Calculations on Pt(C) in 3C-carborundum (neutral charge state, defect density 1×10²⁰ cm⁻³) with PBEsol (partly with r2SCAN force constants) + T-matrix and Boltzmann transport (remark: the same calculation in r2SCAN missed its lab check; from a small supercell, whose images affect the defect strongly) yield a ⟨τ_ph-def⁻¹⟩ at 2 THz (IFC perturbation only) of 0.18 ns⁻¹, a ⟨τ_ph-def⁻¹⟩ at 3 THz (IFC perturbation only) of 1.2 ns⁻¹, a ⟨τ_ph-def⁻¹⟩ at 4 THz (IFC perturbation only) of 5.5 ns⁻¹, a ⟨τ_ph-def⁻¹⟩ at 6 THz (IFC perturbation only) of 150 ns⁻¹, a ⟨τ_ph-def⁻¹⟩ at 8 THz (IFC perturbation only) of 140 ns⁻¹ and a ⟨τ_ph-def⁻¹⟩ at 12 THz (IFC perturbation only) of 96 ns⁻¹.